Calculated properties

C8H8FNO in Cc by r2SCAN+rVV10 => m*_DOS (electrons) 1.4 mₑ, conduction band effective density of states N_c at 300 K 4.4e+19 cm^-3, energy separation to the next conduction band 0.34 eV, hole mass 3.5 mₑ, hole DOS mass m_dh 8.9 mₑ, N_V (300 K) 6.7e+20 cm^-3
K3Sr2IrO6 in C2/m by r²SCAN => m*_DOS (electrons) 12 mₑ, conduction band effective density of states N_c at 300 K 1e+21 cm^-3, ΔE to next CB (same spin) 0.02 eV, hole mass 18 mₑ, hole DOS mass m_dh 18 mₑ, N_V (300 K) 1.8e+21 cm^-3
C6H4BO2Br in C2/c by r2SCAN+rVV10 => m*_DOS (electrons) 3.1 mₑ, conduction band effective density of states N_c at 300 K 1.4e+20 cm^-3, energy separation to the next conduction band 0.03 eV, hole mass 3.1 mₑ, hole DOS mass m_dh 5.7 mₑ, N_V (300 K) 3.4e+20 cm^-3
CdSb2 in Pna21 by r2SCAN+rVV10 => m*_DOS (electrons) 0.26 mₑ, conduction band effective density of states N_c at 300 K 3.4e+18 cm^-3, energy separation to the next conduction band 0.00 eV, hole mass 0.51 mₑ, hole DOS mass m_dh 0.95 mₑ, N_V (300 K) 2.3e+19 cm^-3
Fr2YInBr6 in Fm-3m by r2SCAN+rVV10 => m*_DOS (electrons) 1.9 mₑ, conduction band effective density of states N_c at 300 K 6.8e+19 cm^-3, energy separation to the next conduction band 0.18 eV, hole mass 0.59 mₑ, hole DOS mass m_dh 1.4 mₑ, N_V (300 K) 4e+19 cm^-3
(NH4)2C8O4F4 in C2/m by r2SCAN+rVV10 => m*_DOS (electrons) 4.7 mₑ, conduction band effective density of states N_c at 300 K 2.5e+20 cm^-3, energy separation to the next conduction band 1.64 eV, hole mass 3.7 mₑ, hole DOS mass m_dh 3.5 mₑ, N_V (300 K) 1.7e+20 cm^-3
C32H22O2 in P-1 by r2SCAN+rVV10 => m*_DOS (electrons) 2.5 mₑ, conduction band effective density of states N_c at 300 K 9.8e+19 cm^-3, energy separation to the next conduction band 0.03 eV, hole mass 11 mₑ, hole DOS mass m_dh 6.5 mₑ, N_V (300 K) 4.1e+20 cm^-3
Cs2CdSnI6 in Fm-3m by r2SCAN+rVV10 => m*_DOS (electrons) 0.50 mₑ, conduction band effective density of states N_c at 300 K 8.8e+18 cm^-3, energy separation to the next conduction band 2.90 eV, hole mass 0.45 mₑ, hole DOS mass m_dh 1.7 mₑ, N_V (300 K) 5.4e+19 cm^-3
K7TaAs4 in Pmn21 by r2SCAN+rVV10 => m*_DOS (electrons) 2.1 mₑ, conduction band effective density of states N_c at 300 K 7.5e+19 cm^-3, energy separation to the next conduction band 0.10 eV, hole mass 5.6 mₑ, hole DOS mass m_dh 8.2 mₑ, N_V (300 K) 5.9e+20 cm^-3
CsNiCuH6 in P312 by r²SCAN => m*_DOS (electrons) 1.0 mₑ, conduction band effective density of states N_c at 300 K 2.5e+19 cm^-3, energy separation to the next conduction band 2.62 eV, hole mass 0.83 mₑ, hole DOS mass m_dh 1.9 mₑ, N_V (300 K) 6.4e+19 cm^-3
Co(BrO4)2·6H2O in P-3m1 by r2SCAN+rVV10 => m*_DOS (electrons) 0.78 mₑ, conduction band effective density of states N_c at 300 K 1.7e+19 cm^-3, ΔE to next CB (same spin) 0.83 eV, ΔE from CBM to opposite-spin CBM 0.00 eV, hole DOS mass m_dh 33 mₑ, N_V (300 K) 4.8e+21 cm^-3
PrHIBr in P-3m1 by r2SCAN+rVV10 => m*_DOS (electrons) 5.1 mₑ, conduction band effective density of states N_c at 300 K 2.9e+20 cm^-3, energy separation to the next conduction band 0.13 eV, hole mass 1.6 mₑ, hole DOS mass m_dh 2.4 mₑ, N_V (300 K) 9.5e+19 cm^-3
RaSiO3 in P212121 by r²SCAN => m*_DOS (electrons) 0.38 mₑ, conduction band effective density of states N_c at 300 K 6e+18 cm^-3, energy separation to the next conduction band 1.30 eV, hole mass 5.5 mₑ, hole DOS mass m_dh 8.1 mₑ, N_V (300 K) 5.8e+20 cm^-3
CsPaSe3 in Pm-3m by r2SCAN+rVV10 => m*_DOS (electrons) 13 mₑ, conduction band effective density of states N_c at 300 K 1.2e+21 cm^-3, energy separation to the next conduction band 0.00 eV, hole mass 0.51 mₑ, hole DOS mass m_dh 2.5 mₑ, N_V (300 K) 1e+20 cm^-3
Ba6Y2Fe4O15 in P2/c by r2SCAN+U => m*_DOS (electrons) 15 mₑ, conduction band effective density of states N_c at 300 K 1.4e+21 cm^-3, ΔE to next CB (same spin) 0.00 eV, hole mass 20 mₑ, hole DOS mass m_dh 8.2 mₑ, N_V (300 K) 5.9e+20 cm^-3
MnCr2Se4 in C2/m by r²SCAN => m*_DOS (electrons) 4.3 mₑ, conduction band effective density of states N_c at 300 K 2.3e+20 cm^-3, ΔE to next CB (same spin) 0.12 eV, hole mass 0.73 mₑ, hole DOS mass m_dh 0.87 mₑ, N_V (300 K) 2e+19 cm^-3
NaMnVO4 in Cmcm by r2SCAN+U => m*_DOS (electrons) 11 mₑ, conduction band effective density of states N_c at 300 K 9.6e+20 cm^-3, ΔE to next CB (same spin) 0.00 eV, hole mass 26 mₑ, hole DOS mass m_dh 32 mₑ, N_V (300 K) 4.6e+21 cm^-3
CuAlBrCl3 in P1 by r2SCAN+rVV10 => m*_DOS (electrons) 0.40 mₑ, conduction band effective density of states N_c at 300 K 6.4e+18 cm^-3, energy separation to the next conduction band 1.23 eV, hole mass 13 mₑ, hole DOS mass m_dh 12 mₑ, N_V (300 K) 1e+21 cm^-3
C4H7N5O2 in P21/c by r2SCAN+rVV10 => m*_DOS (electrons) 7.0 mₑ, conduction band effective density of states N_c at 300 K 4.7e+20 cm^-3, energy separation to the next conduction band 0.00 eV, hole mass 7.7 mₑ, hole DOS mass m_dh 9.6 mₑ, N_V (300 K) 7.4e+20 cm^-3
SrEuNiWO6 in F-43m by r2SCAN+U => m*_DOS (electrons) 7.8 mₑ, conduction band effective density of states N_c at 300 K 5.5e+20 cm^-3, ΔE to next CB (same spin) 0.05 eV, hole mass 34 mₑ, hole DOS mass m_dh 17 mₑ, N_V (300 K) 1.7e+21 cm^-3
NaTlNpCl6 in P-31c by r2SCAN+rVV10 => m*_DOS (electrons) 17 mₑ, conduction band effective density of states N_c at 300 K 1.7e+21 cm^-3, ΔE to next CB (same spin) 0.00 eV, ΔE from CBM to opposite-spin CBM 0.50 eV, hole mass 11 mₑ, hole DOS mass m_dh 8.4 mₑ
KCuAl2Cl8 in R-3 by r2SCAN+rVV10 => m*_DOS (electrons) 0.44 mₑ, conduction band effective density of states N_c at 300 K 7.4e+18 cm^-3, energy separation to the next conduction band 1.48 eV, hole mass 44 mₑ, hole DOS mass m_dh 28 mₑ, N_V (300 K) 3.8e+21 cm^-3
RbPuBr6 in C2/m by r2SCAN+rVV10 => m*_DOS (electrons) 3.9 mₑ, conduction band effective density of states N_c at 300 K 1.9e+20 cm^-3, ΔE to next CB (same spin) 0.28 eV, hole mass 1.3 mₑ, hole DOS mass m_dh 1.2 mₑ, N_V (300 K) 3.1e+19 cm^-3
Rb2Li2PaTe4 in C2/m by r2SCAN+rVV10 => m*_DOS (electrons) 11 mₑ, conduction band effective density of states N_c at 300 K 8.6e+20 cm^-3, ΔE to next CB (same spin) 0.06 eV, hole DOS mass m_dh 22 mₑ, N_V (300 K) 2.6e+21 cm^-3, energy separation to the next valence band of the same spin 0.97 eV
Na2Mn3I2Cl6 in R-3m by r2SCAN+U+rVV10 => m*_DOS (electrons) 7.1 mₑ, conduction band effective density of states N_c at 300 K 4.7e+20 cm^-3, ΔE to next CB (same spin) 0.00 eV, hole mass 2.1 mₑ, hole DOS mass m_dh 3.9 mₑ, N_V (300 K) 2e+20 cm^-3
YFe3(BO3)4 in P3121 by r2SCAN+U => m*_DOS (electrons) 23 mₑ, conduction band effective density of states N_c at 300 K 2.7e+21 cm^-3, ΔE to next CB (same spin) 0.00 eV, hole mass 4.5 mₑ, hole DOS mass m_dh 4.3 mₑ, N_V (300 K) 2.2e+20 cm^-3
La3PdGa5O14 in P321 by r²SCAN => m*_DOS (electrons) 14 mₑ, conduction band effective density of states N_c at 300 K 1.3e+21 cm^-3, energy separation to the next conduction band 0.01 eV, hole mass 5.6 mₑ, hole DOS mass m_dh 11 mₑ, N_V (300 K) 9e+20 cm^-3
C32H16GeI2N8 in P-1 by r2SCAN+rVV10 => m*_DOS (electrons) 4.8 mₑ, conduction band effective density of states N_c at 300 K 2.6e+20 cm^-3, energy separation to the next conduction band 0.01 eV, hole mass 5.5 mₑ, hole DOS mass m_dh 4.5 mₑ, N_V (300 K) 2.4e+20 cm^-3
CoC6O2N6H8 in C2/m by r2SCAN+rVV10 => m*_DOS (electrons) 4.1 mₑ, conduction band effective density of states N_c at 300 K 2.1e+20 cm^-3, ΔE to next CB (same spin) 1.49 eV, ΔE from CBM to opposite-spin CBM 2.40 eV, hole mass 2.8 mₑ, hole DOS mass m_dh 2.8 mₑ
Rb(NH3)2F in C2/c by r²SCAN => m*_DOS (electrons) 0.50 mₑ, conduction band effective density of states N_c at 300 K 8.7e+18 cm^-3, energy separation to the next conduction band 2.62 eV, hole mass 3.4 mₑ, hole DOS mass m_dh 3.6 mₑ, N_V (300 K) 1.7e+20 cm^-3
Rb2RaBr4 in I-42d by r2SCAN+rVV10 => m*_DOS (electrons) 0.32 mₑ, conduction band effective density of states N_c at 300 K 4.4e+18 cm^-3, energy separation to the next conduction band 0.78 eV, hole mass 4.5 mₑ, hole DOS mass m_dh 8.8 mₑ, N_V (300 K) 6.6e+20 cm^-3
CsLiSi2O5 in P21 by r²SCAN => m*_DOS (electrons) 0.47 mₑ, conduction band effective density of states N_c at 300 K 8.1e+18 cm^-3, energy separation to the next conduction band 1.71 eV, hole mass 19 mₑ, hole DOS mass m_dh 17 mₑ, N_V (300 K) 1.8e+21 cm^-3